A F self-interstitial in BaAg2PdF6 (C2/m, monoclinic) (at the allowed chemical potentials that minimize its formation energy) was studied in r2SCAN with HSE06 band edges (remark: further charges may be stable), where its E_form (EF at midgap) equals -0.12 eV.
A dilute Sn solute in TiRu3O8 (Immm) was studied in r2SCAN (remark: it replaces Ru), where its solution energy referenced to the solute chemical potential at saturation equals 0.36 eV and its volume change of the host lattice equals 5.0 Å³ per solute atom.